Formula  Symmetry  System  Functional  Electron mean free path at 300 K [nm]
cubic hafnium nitride  Fm-3m  lattice parameters set to HfC values  DFT (PBEsol)  4.500